{"formula": "tetragonal LiAgSc2Se4", "sg": "I-4", "xc": "r²SCAN", "elastic constant C33 [GPa]": 50.10, "elastic constant C44 [GPa]": 13.02, "Poisson's ratio (Hill average)": 0.391, "longitudinal speed of sound in a polycrystal [km/s]": 3.609, "transverse speed of sound in a polycrystal [km/s]": 1.526, "elastic Debye temperature [K]": 171.2}
{"formula": "monoclinic sulfuric anhydride (SO3)", "sg": "P21/c", "case": "[001], [010] shear strain component = +2.25%", "xc": "optB88-vdW", "theoretical smallest direct gap [eV]": 6.087}
{"formula": "Ca4As2ClI", "sg": "R3m", "case": "R3m order with 10% unlike pairs", "xc": "MACE-MPA-0 (machine-learned potential)", "highest zone-centre vibration of the computed cell [cm⁻¹]": 204.9, "energy relative to the R-3m order with 40% unlike pairs [meV/atom]": 250.3}
{"formula": "tetragonal ZrNbMn2", "sg": "I41/amd", "case": "in the ferromagnetic phase", "xc": "GGA-PBEsol", "volume [Å³/atom]": 14.7}
{"formula": "trigonal In5BAs4Sb2", "sg": "P3m1", "xc": "r²SCAN", "density [g/cm³]": 5.506, "mean distance to the nearest neighbour [Å]": 2.557, "lattice constant a [Å]": 4.304, "lattice constant c [Å]": 21.20, "mean distance from the B site to its 4 nearest neighbours [Å]": 2.429}
{"formula": "monoclinic BeAs2", "sg": "C2/c", "case": "+1.6% (001) biaxial strain", "xc": "TPSSh", "theoretical band gap [eV]": 0.93}
{"formula": "triclinic Ag3AuHg2O8", "sg": "P-1", "case": "+2% [100] uniaxial strain", "xc": "HSE", "longest distance from Hg to its first shell of neighbours [Å]": 2.592, "mean transverse strain [%]": -0.683}
{"formula": "hexagonal U2NiZnSn2", "sg": "P-6m2", "case": "+2% (0001) biaxial strain", "xc": "GGA-PBEsol", "volume [Å³/atom]": 19.5}